- Ba2CrNbS4O2 (space group I4/mmm, #139): rev-vdW-DF2 (remark: not the ground state; doubtful: it includes the strain energy of another functional's geometry) alloy formation enthalpy from the Fm-3m parent compounds Ba2CrNbO6 and Ba2CrNbS6 51.02 meV per atom